DFT results

According to DFT-r2SCAN, La11Ru12C18 (I-43m, No. 217) has a rigidity modulus of 62.8 GPa, a Young modulus of 165 GPa, a Poisson coefficient of 0.31, a D_calc of 7.43 g/cm3, a bulk modulus of elasticity of 147 GPa and an A^U of 0.01.
At the DFT-r2SCAN level, ScHfRuCu (P4mm, No. 99) shows a rigidity modulus of 64.2 GPa, a Young modulus of 167 GPa, a Poisson coefficient of 0.30, a D_calc of 9.56 g/cm3, a bulk modulus of elasticity of 136 GPa and an A^U of 0.08.
At the DFT-r2SCAN level, beta-LiAsSe2 shows a rigidity modulus of 15.4 GPa, a Young modulus of 37.6 GPa, a Poisson coefficient of 0.22, a D_calc of 4.37 g/cm3, a bulk modulus of elasticity of 22.4 GPa and an A^U of 0.48.
According to DFT-r2SCAN, Ca2In8Al (P4/mmm) has a rigidity modulus of 14.1 GPa, a Young modulus of 38.1 GPa, a Poisson coefficient of 0.35, a D_calc of 6.02 g/cm3, a bulk modulus of elasticity of 43.5 GPa and an A^U of 0.28.
According to DFT-r2SCAN, BaCaFeN2 (C2/m, No. 12) has a rigidity modulus of 25.2 GPa, a Young modulus of 65.9 GPa, a Poisson coefficient of 0.31, a D_calc of 4.41 g/cm3, a bulk modulus of elasticity of 55.7 GPa and an A^U of 0.75.
At the DFT-r2SCAN level, InAl3N4 (Cm, No. 8) shows a rigidity modulus of 103 GPa, a Young modulus of 261 GPa, a Poisson coefficient of 0.27, a D_calc of 4.50 g/cm3, a bulk modulus of elasticity of 189 GPa and an A^U of 0.07.
At the DFT-r2SCAN level, Ba4ZnSi3 (Pmm2, No. 25) shows a rigidity modulus of 17.3 GPa, a Young modulus of 42.9 GPa, a Poisson coefficient of 0.24, a D_calc of 4.40 g/cm3, a bulk modulus of elasticity of 26.4 GPa and an A^U of 1.3.
According to DFT-r2SCAN, V2Ga3Al4 (C2/m, No. 12) has a rigidity modulus of 62.9 GPa, a Young modulus of 161 GPa, a Poisson coefficient of 0.28, a D_calc of 5.27 g/cm3, a bulk modulus of elasticity of 120 GPa and an A^U of 1.2.